Computed values

NbS2, 2D form by PBE => DOS near EF (about ±0.2 eV) 0.887 states/eV per atom, mean 2D Young's modulus 88.26 N/m
trigonal FeMnPd (P3m1) by PBEsol (remark: not the ground state) => theoretical band gap 0.0 eV
tetragonal Ca2O6PbSn (P4/mmm) by MACE-MPA-0 (machine-learned potential) => G_VRH 66.05 GPa, Young's modulus (Voigt–Reuss–Hill average) 171.2 GPa, elastic stiffness constant C11 225.9 GPa, elastic stiffness constant C12 116.2 GPa, elastic stiffness constant C13 76.56 GPa, elastic stiffness constant C33 270.9 GPa
NaSbF6 (Fm-3m) by PBEsol => theoretical minimum direct band gap 5.018 eV
rhombohedral IrMgSb2 (R3m) by PET-OMat-S (machine-learned potential) => enthalpy of formation 0.2 eV per atom
trigonal SeTeZn2 (P3m1), (11-20) plane strained biaxially by +1.5% by PBE => strain perpendicular to the (11-20) plane -1.043 %
rhombohedral Ge3Si12Sn (R3m), (0001) plane strained biaxially by -1.5% by r2SCAN => volume per atom 21 Å³/atom
monoclinic Bi3LaO8 (Cm) by MACE-MPA-0 (machine-learned potential) => lowest optical-branch frequency at the BZ center (negative for an imaginary mode) 31.23 cm⁻¹
hexagonal AsCl2Sr2Tl (P-6m2), cell parameters taken from KSr2AsCl2 by r2SCAN => DOS near EF (about ±0.2 eV) 0.458 states/eV per atom
monoclinic GeN8Si4Sn (Pm), -3% uniaxial deformation along [001] by SevenNet-0 (machine-learned potential) => volume per atom 12 Å³/atom
monoclinic InN2Y (P2_1/m), (010) plane strained biaxially by +3% by GLLB-SC => theoretical band gap 1.1 eV
monoclinic Mo2NbTa (C2/m) by PBEsol => DOS near EF (about ±0.2 eV) 0.654 states/eV per atom, average band velocity magnitude at EF 6.788 10⁵ m/s, Drude plasma energy ħω_p averaged over directions 8.004 eV, direction-averaged resistivity scaling figure of merit (ρ0λ) 6.658 10⁻¹⁶ Ω m²
tetragonal As2FeNiRb (I-4m2) by PET-OMat-S (machine-learned potential) => elastic stiffness constant C44 24.02 GPa
scheelite-type AsO4Y (I4_1/a) by PBEsol => static dielectric constant κ 13
tetragonal HfO4Zr (P-4m2) by mBJ => theoretical band gap 5.4 eV
MgZnSe2 (R-3m) by r2SCAN (remark: doubtful: it includes the strain energy of another functional's geometry) => enthalpy of formation -1.0 eV per atom
orthorhombic GeSn (Pmna), (001) plane strained biaxially by +0.5% by r2SCAN => DOS near EF (about ±0.2 eV) 0.068 states/eV per atom, E(ε) − E(0) 0.304 meV per atom, mean in-plane normal stress in the tension-positive convention 0.448 GPa
trigonal Ge3Si (P3m1) by PBE0 (remark: doubtful: the step to a band edge, which was taken from another method's bands, may not hold here) => theoretical minimum direct band gap 1.583 eV
CoNiGe4 (R-3m), on the lattice of RuNiGe4 by WC => DOS near EF (about ±0.2 eV) 0.406 states/eV per atom
trigonal Cd5O6Zn (P-3m1) by PBE+D4 => volume per atom 13 Å³/atom
GaAlN2 (P3m1) by HSE06@PBE => theoretical band gap 4.1 eV
1T-Se2Ta, (0001) plane strained biaxially by -2.25% by LDA => lowest optical-branch frequency at the BZ center (negative for an imaginary mode) 159.8 cm⁻¹
rhombohedral AlGaO6Sc2 (R3), external pressure of 7.5 GPa by PBEsol (remark: doubtful: the result may have an error that comes from the set-up or the analysis) => conduction-band effective mass 2.96 m₀
orthorhombic MgSiN2 (Pna21), -1% uniaxial strain along [100] by PBE => volume per atom 11 Å³/atom
bilayer Ruddlesden-Popper Mo2O7Sr3, (001) plane strained biaxially by -1% by RPBE (remark: doubtful) => E(ε) − E(0) 2.616 meV per atom
rhombohedral BiO6Pb2Ta (R-3), +2% uniaxial deformation along [11-20] by PBE (remark: doubtful) => mh* (harmonic average over directions) 0.503 m₀
monoclinic Ga2Sb2Se3Te3 (Cm) by PBE+D3(BJ) => theoretical band gap 0.0 eV
trigonal Cu3NiPt2 (P-3m1) by MACE-MPA-0 (machine-learned potential) => elastic stiffness constant C44 59.14 GPa, Hill-averaged Poisson ratio 0.327, longitudinal sound speed in the polycrystalline material 4.525 km/s, polycrystalline transverse sound velocity 2.293 km/s, elastic Debye temperature θD 322.2 K
Ge2SSe (R-3m) by PBE => volume per atom 21 Å³/atom
monoclinic C2N4Nb5Ta (C2/m), (010) plane strained biaxially by +0.8% by PET-OMAD-S (machine-learned potential) => volume per atom 11 Å³/atom
monoclinic Li2MnO4Pt (P2/c) by PBE+U => theoretical gap between occupied and unoccupied bands at the sampled k-points (may overestimate the band gap, reported as 0 below 0.1 eV) 1.54 eV
rhombohedral Al7Te10 (R32), (10-10) plane strained biaxially by -0.5% by PBEsol => E(ε) − E(0) 0.280 meV per atom, mean in-plane normal stress in the tension-positive convention -0.252 GPa